Calculated properties

V<sub>3</sub>Ta<sub>3</sub>B<sub>4</sub> (Amm2, #38) / DFT-r2SCAN / orbital-resolved DOS at E<sub>F</sub> for Ta 5d (eV⁻¹ per Ta atom): 0.25 / orbital-resolved DOS at E<sub>F</sub> for V 3d (eV⁻¹ per V atom): 0.58 / orbital-resolved DOS at E<sub>F</sub> for B 2p (eV⁻¹ per B atom): 0.067
ZrSc (Pnma, #62) / DFT-r2SCAN / orbital-resolved DOS at E<sub>F</sub> for Sc 3d (eV⁻¹ per Sc atom): 0.84 / orbital-resolved DOS at E<sub>F</sub> for Zr 4d (eV⁻¹ per Zr atom): 1.01
Al<sub>5</sub>Ir<sub>2</sub>Y (Immm, #71) / DFT-r2SCAN / orbital-resolved DOS at E<sub>F</sub> for Y 4d (eV⁻¹ per Y atom): 0.48 / orbital-resolved DOS at E<sub>F</sub> for Ir 5d (eV⁻¹ per Ir atom): 0.44 / orbital-resolved DOS at E<sub>F</sub> for Al 3p (eV⁻¹ per Al atom): 0.33
FeLaC (Fmmm, #69) / r²SCAN+rVV10 / orbital-resolved DOS at E<sub>F</sub> for La 5d (eV⁻¹ per La atom): 0.41 / orbital-resolved DOS at E<sub>F</sub> for La 4f (eV⁻¹ per La atom): 0.045 / orbital-resolved DOS at E<sub>F</sub> for Fe 3d (eV⁻¹ per Fe atom): 0.47 / orbital-resolved DOS at E<sub>F</sub> for C 2p (eV⁻¹ per C atom): 0.057
Sr4Zn3Si5 (P-6m2) / DFT-r2SCAN / orbital-resolved DOS at E<sub>F</sub> for Sr 4d (eV⁻¹ per Sr atom): 0.33 / orbital-resolved DOS at E<sub>F</sub> for Zn 3d (eV⁻¹ per Zn atom): 0.009 / orbital-resolved DOS at E<sub>F</sub> for Si 3p (eV⁻¹ per Si atom): 0.28
Hf<sub>4</sub>ScP<sub>5</sub> (R-3m, #166) / DFT-r2SCAN / orbital-resolved DOS at E<sub>F</sub> for Sc 3d (eV⁻¹ per Sc atom): 0.40 / orbital-resolved DOS at E<sub>F</sub> for Hf 5d (eV⁻¹ per Hf atom): 0.59 / orbital-resolved DOS at E<sub>F</sub> for P 3p (eV⁻¹ per P atom): 0.094
RuMn<sub>8</sub>Mo<sub>3</sub> (P3m1, #156) / DFT-r2SCAN / orbital-resolved DOS at E<sub>F</sub> for Mo 4d (eV⁻¹ per Mo atom): 1.05 / orbital-resolved DOS at E<sub>F</sub> for Mn 3d (eV⁻¹ per Mn atom): 0.71 / orbital-resolved DOS at E<sub>F</sub> for Ru 4d (eV⁻¹ per Ru atom): 0.84
Ni<sub>4</sub>FeTi<sub>5</sub> (P4/mmm, #123) / DFT-r2SCAN / orbital-resolved DOS at E<sub>F</sub> for Ti 3d (eV⁻¹ per Ti atom): 0.82 / orbital-resolved DOS at E<sub>F</sub> for Fe 3d (eV⁻¹ per Fe atom): 0.50 / orbital-resolved DOS at E<sub>F</sub> for Ni 3d (eV⁻¹ per Ni atom): 0.51
CuScGe (P-62m, #189) / DFT-r2SCAN / orbital-resolved DOS at E<sub>F</sub> for Sc 3d (eV⁻¹ per Sc atom): 0.30 / orbital-resolved DOS at E<sub>F</sub> for Cu 3d (eV⁻¹ per Cu atom): 0.035 / orbital-resolved DOS at E<sub>F</sub> for Ge 4s (eV⁻¹ per Ge atom): 0.003 / orbital-resolved DOS at E<sub>F</sub> for Ge 4p (eV⁻¹ per Ge atom): 0.078
Cu<sub>7</sub>Mg (Fm-3m, #225) / DFT-r2SCAN / orbital-resolved DOS at E<sub>F</sub> for Cu 3d (eV⁻¹ per Cu atom): 0.099
Mo<sub>2</sub>P<sub>3</sub> (C2/m, #12) / DFT-r2SCAN / orbital-resolved DOS at E<sub>F</sub> for Mo 4d (eV⁻¹ per Mo atom): 0.52 / orbital-resolved DOS at E<sub>F</sub> for P 3p (eV⁻¹ per P atom): 0.13
TaNbW (Cmcm) / DFT-r2SCAN / orbital-resolved DOS at E<sub>F</sub> for Ta 5d (eV⁻¹ per Ta atom): 0.78 / orbital-resolved DOS at E<sub>F</sub> for Nb 4d (eV⁻¹ per Nb atom): 0.77 / orbital-resolved DOS at E<sub>F</sub> for W 5d (eV⁻¹ per W atom): 0.88
Ga<sub>5</sub>MoHf<sub>2</sub> (I4/mmm, #139) / DFT-r2SCAN / orbital-resolved DOS at E<sub>F</sub> for Hf 5d (eV⁻¹ per Hf atom): 0.53 / orbital-resolved DOS at E<sub>F</sub> for Mo 4d (eV⁻¹ per Mo atom): 1.26 / orbital-resolved DOS at E<sub>F</sub> for Ga 4s (eV⁻¹ per Ga atom): 0.061 / orbital-resolved DOS at E<sub>F</sub> for Ga 4p (eV⁻¹ per Ga atom): 0.18
Ti3Nb2Si4 (P21/c) / DFT-r2SCAN / orbital-resolved DOS at E<sub>F</sub> for Ti 3d (eV⁻¹ per Ti atom): 0.29 / orbital-resolved DOS at E<sub>F</sub> for Nb 4d (eV⁻¹ per Nb atom): 0.34 / orbital-resolved DOS at E<sub>F</sub> for Si 3p (eV⁻¹ per Si atom): 0.040
Ca13Pd2 (P-1) / DFT-r2SCAN / orbital-resolved DOS at E<sub>F</sub> for Ca 3d (eV⁻¹ per Ca atom): 0.70 / orbital-resolved DOS at E<sub>F</sub> for Pd 4d (eV⁻¹ per Pd atom): 0.034
ZnAg<sub>2</sub>Pd<sub>3</sub> (Cmmm, #65) / DFT-r2SCAN / orbital-resolved DOS at E<sub>F</sub> for Pd 4d (eV⁻¹ per Pd atom): 0.14 / orbital-resolved DOS at E<sub>F</sub> for Ag 4d (eV⁻¹ per Ag atom): 0.049 / orbital-resolved DOS at E<sub>F</sub> for Zn 3d (eV⁻¹ per Zn atom): 0.006
Zn<sub>6</sub>Zr<sub>5</sub>Y (Immm, #71) / DFT-r2SCAN / orbital-resolved DOS at E<sub>F</sub> for Y 4d (eV⁻¹ per Y atom): 0.82 / orbital-resolved DOS at E<sub>F</sub> for Zr 4d (eV⁻¹ per Zr atom): 0.88 / orbital-resolved DOS at E<sub>F</sub> for Zn 3d (eV⁻¹ per Zn atom): 0.010
Ga<sub>5</sub>Zn<sub>6</sub>Ca<sub>3</sub> (Pmmn, #59) / DFT-r2SCAN / orbital-resolved DOS at E<sub>F</sub> for Ca 3d (eV⁻¹ per Ca atom): 0.34 / orbital-resolved DOS at E<sub>F</sub> for Zn 3d (eV⁻¹ per Zn atom): 0.010 / orbital-resolved DOS at E<sub>F</sub> for Ga 4s (eV⁻¹ per Ga atom): 0.035 / orbital-resolved DOS at E<sub>F</sub> for Ga 4p (eV⁻¹ per Ga atom): 0.38
RhMg<sub>23</sub>Y<sub>6</sub> (Fm-3m, #225) / DFT-r2SCAN / orbital-resolved DOS at E<sub>F</sub> for Y 4d (eV⁻¹ per Y atom): 1.64 / orbital-resolved DOS at E<sub>F</sub> for Rh 4d (eV⁻¹ per Rh atom): 0.25
GaNi<sub>4</sub>La<sub>2</sub>P<sub>3</sub> (P-4m2, #115) / DFT-r2SCAN / orbital-resolved DOS at E<sub>F</sub> for La 5d (eV⁻¹ per La atom): 0.44 / orbital-resolved DOS at E<sub>F</sub> for La 4f (eV⁻¹ per La atom): 0.093 / orbital-resolved DOS at E<sub>F</sub> for Ni 3d (eV⁻¹ per Ni atom): 0.55 / orbital-resolved DOS at E<sub>F</sub> for Ga 4s (eV⁻¹ per Ga atom): 0.090 / orbital-resolved DOS at E<sub>F</sub> for Ga 4p (eV⁻¹ per Ga atom): 0.30 / orbital-resolved DOS at E<sub>F</sub> for P 3p (eV⁻¹ per P atom): 0.29
RhBa<sub>2</sub>O<sub>4</sub> (I4/mmm, #139) / DFT-r2SCAN / orbital-resolved DOS at E<sub>F</sub> for Ba 5d (eV⁻¹ per Ba atom): 0.057 / orbital-resolved DOS at E<sub>F</sub> for Rh 4d (eV⁻¹ per Rh atom): 1.47 / orbital-resolved DOS at E<sub>F</sub> for O 2p (eV⁻¹ per O atom): 0.27
Ta<sub>4</sub>AgSe<sub>6</sub>S<sub>2</sub> (C2/m, #12) / r²SCAN+rVV10 / orbital-resolved DOS at E<sub>F</sub> for Ag 4d (eV⁻¹ per Ag atom): 0.053 / orbital-resolved DOS at E<sub>F</sub> for Ta 5d (eV⁻¹ per Ta atom): 0.80 / orbital-resolved DOS at E<sub>F</sub> for Se 4p (eV⁻¹ per Se atom): 0.11 / orbital-resolved DOS at E<sub>F</sub> for S 3p (eV⁻¹ per S atom): 0.15
SnZn<sub>2</sub>Ir<sub>4</sub>Mg (P4/mmm, #123) / DFT-r2SCAN / orbital-resolved DOS at E<sub>F</sub> for Ir 5d (eV⁻¹ per Ir atom): 0.31 / orbital-resolved DOS at E<sub>F</sub> for Zn 3d (eV⁻¹ per Zn atom): 0.014 / orbital-resolved DOS at E<sub>F</sub> for Sn 5s (eV⁻¹ per Sn atom): 0.020 / orbital-resolved DOS at E<sub>F</sub> for Sn 5p (eV⁻¹ per Sn atom): 0.14
Mo<sub>2</sub>V<sub>4</sub>Ti<sub>3</sub> (C2/m, #12) / DFT-r2SCAN / orbital-resolved DOS at E<sub>F</sub> for Ti 3d (eV⁻¹ per Ti atom): 0.95 / orbital-resolved DOS at E<sub>F</sub> for V 3d (eV⁻¹ per V atom): 1.06 / orbital-resolved DOS at E<sub>F</sub> for Mo 4d (eV⁻¹ per Mo atom): 0.60